First-principles data

hexagonal MnLiSe₂ (space group P6̄m2, #187)
functional: GGA-PBE
maximum atomic magnetic moment μ_max: 3.83 μB
spontaneous magnetization: 0.55 T
absolute value of the spin polarization at E_F: 60 %
E(lowest non-FM order) − E(FM): 5 meV per magnetic atom

tetragonal Fe₄YSi₄ (space group P4/nmm, #129), spin-restricted
functional: r²SCAN
cell volume per atom: 13 Å³ per atom

rhombohedral HoOCl (space group R3̄m, #166)
functional: r2SCAN+rVV10
remark: 4f moments left out
magnetization M: 0.0 μB/atom

tetragonal Co₉Mn₄La₆Sb (space group I4/mcm, #140)
functional: r²SCAN
magnetization M: 0.0 μB/atom

RaFe2Se4 (space group I4/m)
functional: r2SCAN+rVV10
maximum atomic magnetic moment μ_max: 3.24 μB
spontaneous magnetization: 0.00 T

orthorhombic NiSc₃Si₅ (space group Cmmm, #65)
functional: r²SCAN
cell volume per atom: 16 Å³ per atom

BaMn3O4 (space group P63mc)
functional: r2SCAN+U
magnetization M: 0.0 μB/atom

orthorhombic PbAg₂GeSe₄ (space group I222, #23)
functional: r2SCAN+rVV10
magnetization M: 0.0 μB/atom

tetragonal W₃K₂O₉ (space group P4/mmm, #123)
functional: r²SCAN
magnetization M: 0.0 μB/atom

rhombohedral Al₂La₆As₇ (space group R3̄, #148)
functional: GGA-PBE
formation energy: -1.3 eV/atom

hexagonal GdLaF₆ (space group P6̄m2, #187)
functional: r²SCAN
cell volume per atom: 13 Å³ per atom

tetragonal CsRb₂BF₆ (space group P4̄m2, #115)
functional: r²SCAN
magnetization M: 0.0 μB/atom

CsMnVO4 (space group P1)
functional: r2SCAN+U
cell volume per atom: 21 Å³ per atom

cubic IrBa₂NaO₆ (space group Fm3̄m, #225)
functional: r²SCAN
formation energy: -2.0 eV/atom

tetragonal TlHo (space group P4/mmm, #123)
functional: GGA-PBE
remark: 4f moments left out
magnetization M: 0.0 μB/atom

cubic VB (space group Fm3̄m, #225)
functional: GGA-PBE
density ρ: 5.23 g/cm3
cohesive energy (E_coh): 6.25 eV/atom
total DOS at the Fermi energy: 0.27 per eV per atom
experiment: VB (Cmcm): density 5.62 g/cm³ (X-ray density)

orthorhombic AsCl₅ (space group Cmm2, #35)
functional: r2SCAN+D4
density ρ: 2.31 g/cm3

cubic SrSiF₆ (space group Fm3̄m, #225)
functional: r²SCAN
r2SCAN-calculated ε_inf: 1.74

CdI2-type VBr2 (space group P-3m1)
functional: r2SCAN+U
calculated energy gap: 3.1 eV

rhombohedral Ga₂CuKGe₂ (space group R3̄m, #166)
functional: HSE06+D3
calculated energy gap: 0.0 eV

wurtzite CuH
functional: AFQMC on cohesion (with the RPA's size correction)
cohesive energy from auxiliary-field quantum Monte Carlo: 2.93 eV/atom
fraction of the cohesive energy due to electron correlation: 54 %

cubic Li₂KP (space group Fm3̄m, #225)
functional: HSE
calculated minimum vertical gap between the valence and conduction bands: 2.90 eV

BaTi(AsO4)2 (space group C2/m)
functional: r2SCANh
calculated energy gap: 4.0 eV

L12 YPd3 (space group Pm-3m)
functional: GGA-PBE
magnetization M: 0.0 μB/atom